Simulation summary

When conduction electrons in RhBr3 (rhodium(III) bromide) (space group C2/m) is calculated with r2SCAN + SOC (remark: The undoped crystal's own electrons and holes change the coefficient by 10 μV/K or more up to 10¹⁸ per cm³ at 900 K, and the second set's often at heavier doping and lower temperature too. Those values hang on the gap, and on giving electrons and holes the same relaxation time. r2SCAN usually makes a gap too narrow. HSE06 gives these bands a gap of 2.49 eV), the S (300 K, doping 1e+18 cm⁻³) is -623 μV/K, the S (300 K, doping 1e+19 cm⁻³) is -426 μV/K, the S (300 K, doping 1e+20 cm⁻³) is -241 μV/K and the S (300 K, doping 1e+21 cm⁻³) is -121 μV/K.
We ran r2SCAN+rVV10 and r2SCAN on Ba4GeSiS8 (space group Pmc2_1) and found that its elastic stiffness C11 is 83.6 GPa, its elastic stiffness C12 is 19.2 GPa, its elastic stiffness C13 is 28.8 GPa, its elastic stiffness C22 is 50.6 GPa, its elastic stiffness C23 is 32.1 GPa and its elastic stiffness C33 is 82.0 GPa.
We ran r2SCAN and r2SCAN+rVV10 on Mg2AuInSe4 (space group I-42m) (remark: has imaginary modes) and found that its optical permittivity ε_opt is 6.63, its refractive index is 2.57, its birefringence magnitude is 0.124, its reflectivity below the band gap is 0.194, its electronic polarizability is 33.1 Å³ per formula unit and its ωLO,max is 316 cm⁻¹.
We ran DFT-r2SCAN on RbY(SeO3)Cl2 (space group P-1) and found that its electron polaron coupling constant α is 16.1, its hole Fröhlich parameter αh is 12.8 and its average longitudinal optical (LO) phonon energy is 32 meV.
We ran HSE06 + SOC on In3AlF6 (space group Fmmm) and found that its conductivity-to-relaxation-time ratio (undoped, a direction, 900 K) is 0.00079 ×10¹⁸ per Ω m s, its relaxation-time-normalized electrical conductivity of the undoped crystal parallel to the b axis at 900 K is 0.00013 ×10¹⁸ per Ω m s and its undoped electrical conductivity over relaxation time along the c axis at 900 K is 6e-05 ×10¹⁸ per Ω m s.
When langasite-type Sr3Al3NbSi2O14 is calculated with DFT-r2SCAN, the optical permittivity ε_opt is 3.11, the lattice contribution to the static dielectric constant is 8.22, the refractive index is 1.76, the birefringence magnitude is 0.039, the reflectivity below the band gap is 0.076 and the electronic polarizability is 28.9 Å³ per formula unit.
We ran DFT-r2SCAN on Ag2CdSiS4 (space group I-42m) (calculated at 300 K) and found that its 100 × F_cubic/F_harmonic at classical thermal displacements is 21, its 4ph percentage of the scattering rate of heat-carrying modes is 32 and its coherences' conductivity κC as a percentage of total lattice thermal conductivity is 24.
When AgMgInSe3 (space group Cm) is calculated with r2SCAN+rVV10, the rate of change of the top mode's frequency with pressure is 9.2 cm-1/GPa, the Grüneisen parameter of the highest-frequency mode is 1.58, the minimum Grüneisen coefficient of vibrational modes with wavenumbers of at least 50 cm-1 is -2.0 and the B is 52 GPa.
When holes in LaPO4 (space group P6222) is calculated with r2SCAN + SOC (remark: The holes are so heavy that they may hop rather than move in bands, which the calculation assumes), the S (600 K, doping 1e+18 cm⁻³) is 790 μV/K, the S (600 K, doping 1e+19 cm⁻³) is 592 μV/K, the S (600 K, doping 1e+20 cm⁻³) is 394 μV/K and the S (600 K, doping 1e+21 cm⁻³) is 199 μV/K.
When Ca4Ta2O9 (space group P2_1/c) is calculated with DFT-r2SCAN, the Ca rms displacement from equilibrium along a, ⟨u_a²⟩^(1/2), at 298 K is 0.085 Å, the r.m.s. amplitude of vibration of calcium parallel to the b axis at 298 K is 0.082 Å, the rms vibrational amplitude of calcium in the c direction at 298 K is 0.088 Å, the Ta rms displacement from equilibrium along a, ⟨u_a²⟩^(1/2), at 298 K is 0.058 Å, the r.m.s. amplitude of vibration of tantalum parallel to the b axis at 298 K is 0.058 Å and the rms vibrational amplitude of tantalum in the c direction at 298 K is 0.058 Å.
When LaYS3 (lanthanum yttrium sulfide) (space group Pnma) (calculated at 300 K) is calculated with r2SCAN+rVV10, the a-axis lattice thermal conductivity of a single 100 nm grain is 1.2 W/mK, the κL along b in a single 100 nm grain is 1.1 W/mK and the intragranular κ_lat along the c axis (grain size 100 nm) is 0.97 W/mK.
When conduction electrons in KTmS2 (space group R-3m) is calculated with DFT-HSE06, the largest ratio of power factor to scattering time at 300 K is 13 ×10¹⁰ W/(m K² s), the largest ratio of power factor to scattering time at 600 K is 35 ×10¹⁰ W/(m K² s) and the largest ratio of power factor to scattering time at 900 K is 63 ×10¹⁰ W/(m K² s).
When CaGeO3 (calcium metagermanate) (space group C2/c) is calculated with DFT-r2SCAN (remark: without LO-TO splitting), the top zone-centre optical mode is 852 cm⁻¹.
We ran HSE06 + SOC on p-type carriers in Y2GeO5 (yttrium oxyorthogermanate) (space group P2_1/c) and found that its S (300 K, doping 1e+18 cm⁻³) is 716 μV/K, its S (300 K, doping 1e+19 cm⁻³) is 518 μV/K, its S (300 K, doping 1e+20 cm⁻³) is 319 μV/K and its S (300 K, doping 1e+21 cm⁻³) is 119 μV/K.
When p-type carriers in scheelite-type neodymium arsenate is calculated with DFT-HSE06, the S (600 K, doping 1e+18 cm⁻³) is 844 μV/K, the S (600 K, doping 1e+19 cm⁻³) is 646 μV/K, the S (600 K, doping 1e+20 cm⁻³) is 448 μV/K and the S (600 K, doping 1e+21 cm⁻³) is 253 μV/K.
When Sc4AsP3 (space group Cmmm) is calculated with DFT-r2SCAN, the plasma frequency along the a axis is 2.5 eV, the b-axis plasma energy is 2.6 eV and the ħω_p,c is 2.5 eV.
We ran DFT-r2SCAN on Pb2TeO5 (space group C2/c) and found that its electron polaron coupling constant α is 1.83, its e⁻ polaron binding energy is 89 meV, its electron-polaron mass m_pol is 0.67 mₑ, its hole Fröhlich parameter αh is 3.40, its binding energy of the hole polaron is 173 meV and its polaron effective mass mp* (holes) is 3.7 mₑ.
We ran r2SCAN+U on In3CrF6 (space group R-3) and found that its percent change in lattice parameter a per 1% change in volume is 0.30 and its relative change in cell parameter c (%) for a relative volume change of 1% is 0.40.
We ran DFT-r2SCAN on Ca4As2S (space group I-42d) and found that its strongest infrared line wavenumber is 210 cm⁻¹, its infrared intensity IIR of the strongest IR-active phonon is 557 km/mol, its total infrared intensity is 2935 km/mol and its ωLO,max is 279 cm⁻¹.
When NiTaO4 (space group P2/c) (calculated at 300 K) is calculated with r2SCAN+U, the phonon thermal conductivity along the a axis is 8.3 W/mK, the phonon thermal conductivity along b is 6.7 W/mK and the lattice thermal conductivity along the c axis is 8.2 W/mK.
When p-type carriers in Th3Sb4 (space group I-43d) is calculated with r2SCAN + SOC (remark: The undoped crystal's own electrons and holes change the coefficient by 10 μV/K or more up to 10¹⁹ per cm³ at 300 K, up to 10²⁰ at 600 K and up to 10²⁰ at 900 K, and the second set's often at heavier doping and lower temperature too. Those values hang on the gap, and on giving electrons and holes the same relaxation time. r2SCAN usually makes a gap too narrow. HSE06 gives these bands a gap of 0.07 eV), the S (900 K, doping 1e+18 cm⁻³) is 6 μV/K, the S (900 K, doping 1e+19 cm⁻³) is 17 μV/K, the S (900 K, doping 1e+20 cm⁻³) is 118 μV/K and the S (900 K, doping 1e+21 cm⁻³) is 129 μV/K.
We ran DFT-r2SCAN on Cu3Si (tricopper silicide) (space group Cmmm) and found that its energy below which phonons contribute half of the electrical resistivity at 77 K is 13 meV.
When AlSiP (space group R3m) is calculated with DFT-r2SCAN, the mass-specific isochoric heat capacity at 298 K is 0.706 J/g·K.
When conduction electrons in PbSe3 (space group P2_1/m) is calculated with HSE06 + SOC, the S (900 K, doping 1e+18 cm⁻³) is 84 μV/K, the S (900 K, doping 1e+19 cm⁻³) is -52 μV/K, the S (900 K, doping 1e+20 cm⁻³) is -212 μV/K and the S (900 K, doping 1e+21 cm⁻³) is -106 μV/K.
We ran r2SCAN+rVV10 on CdZnSe2 (space group R3m) and found that its hull distance is 27 meV per atom, its cohesive energy Ec is 2.85 eV per atom and its mass density is 5.51 g cm⁻³.
When ZrPdSn (space group F-43m) is calculated with DFT-r2SCAN, the ωLO,max is 215 cm⁻¹.
We ran DFT-r2SCAN on double perovskite NaLa2RuO6 and found that its one-dimensional r.m.s. amplitude of vibration of sodium atoms at 298 K is 0.087 Å, its one-dimensional r.m.s. amplitude of vibration of lanthanum atoms at 298 K is 0.079 Å, its one-dimensional r.m.s. amplitude of vibration of ruthenium atoms at 298 K is 0.061 Å and its one-dimensional r.m.s. amplitude of vibration of oxygen atoms at 298 K is 0.090 Å.
We ran r2SCAN + SOC on conduction electrons in chalcopyrite zinc germanium arsenide (remark: The undoped crystal's own electrons and holes change the coefficient by 10 μV/K or more up to 10¹⁸ per cm³ at 900 K, and the second set's often at heavier doping and lower temperature too. Those values hang on the gap, and on giving electrons and holes the same relaxation time. r2SCAN usually makes a gap too narrow. HSE06 gives these bands a gap of 0.96 eV) and found that its S (600 K, doping 1e+18 cm⁻³) is -257 μV/K, its S (600 K, doping 1e+19 cm⁻³) is -178 μV/K and its S (600 K, doping 1e+20 cm⁻³) is -147 μV/K.
We ran DFT-r2SCAN on LaMgPdGe2 (space group I-4m2) and found that its plasma frequency along the a axis is 4.1 eV and its ħω_p,c is 3.5 eV.
We ran DFT-r2SCAN on Ge(SeO3)2 (space group Pa-3) and found that its Se–O nearest-neighbor distance is 1.71 Å and its Ge–O nearest-neighbor distance is 1.89 Å.
When Ba2MgSnS5 (space group Cmc2_1) is calculated with r2SCAN+rVV10 and r2SCAN, the average longitudinal optical (LO) phonon energy is 29 meV.
When LiNdTi2O6 (space group Pmc2_1) (calculated at 300 K) is calculated with DFT-r2SCAN, the lattice component of thermal conductivity (κl) is 4.3 W/mK, the isotopically pure lattice thermal conductivity is 4.4 W/mK, the κ_lat (grain size 100 nm) is 3.0 W/mK, the lattice component of thermal diffusivity is 1.5 mm²/s, the CV/V is 2.82 MJ/(m³ K) and the heat-capacity-weighted mean anharmonic linewidth relative to frequency (%) is 2.7.